Simulation summary

crystal, symmetry, case, method, remark, formation energy per atom [eV atom⁻¹], measured
BaSrAlNbO6, I4/mmm, -, SevenNet-l3i5 (machine-learned potential), -, -2.85, -
NbGa3, I4/mmm, -, DFT (PBE), doubtful: it includes the strain energy of another functional's geometry, -0.28, -
Zn3CdTe3Se, R3m, -, DFT (PBEsol), -, -0.43, -
Nb6SnPb, Pm-3, -, MACE-MPA-0 (machine-learned potential), -, -0.06, -
Ge2N2O, "Cmc21, #36", -, DFT (PBEsol), doubtful, -0.67, -
La3Si2 (lanthanum silicide), "P4/mbm, #127", -, DFT (PBE), -, -0.63, -
La4AgHgCu2Sb8, I-42m, -, PET-MAD-S 1.6 (machine-learned potential), -, -0.78, -
ordered Sn0.5Ge0.5, "Imm2, #44", -, DFT (r2SCAN), doubtful: it includes the strain energy of another functional's geometry, 0.08, -
TiMoN2O2, C2/m, -, DFT (PBEsol), -, -1.62, -
aragonite-type strontium carbonate, -, -, SevenNet-0 (machine-learned potential), -, -2.34, formation enthalpy = -1220.1 kJ/mol (298 K)
Ga2TeSe, -, sheet, DFT (PBE), -, -0.47, -
Ga2AlPAs2, "Cm, #8", -, SCAN, doubtful: it includes the strain energy of another functional's geometry, -0.48, -
Pt-Au compound Pt3Au, "C2/c, #15", -, MACE-MPA-0 (machine-learned potential), -, 0.05, -
ordered Sn0.5Si0.5O2, "C2, #5", -, RPBE, doubtful: it includes the strain energy of another functional's geometry, -1.82, -
ordered Mg0.5Cd0.5Se, "I-42d, #122", -, MACE-MPA-0 (machine-learned potential), -, -0.94, -
Ga4P3N, P-43m, -, PET-MAD-S 1.6 (machine-learned potential), -, -0.39, -